We ran r²SCAN on a (11-20) slab of BiSnCs in P6_3mc, #186 (film thickness 9.2 Å) and found that its theoretical minimum direct band gap is 0.638 eV.
When a (1 0 0) slab of SnAg2BeTe4 in I-42m, #121 (film thickness 15.1 Å) is calculated with PBEsol, the theoretical minimum direct band gap is 0.238 eV.
When KRbCl2 in Fm-3m, #225 is calculated with HSE06, the theoretical minimum direct band gap is 6.357 eV.
We ran PBEsol on a (1 1 0) slab of Ca3BaGe2 in Pmc2_1, #26 (film thickness 8.6 Å) and found that its theoretical minimum direct band gap is 0.195 eV.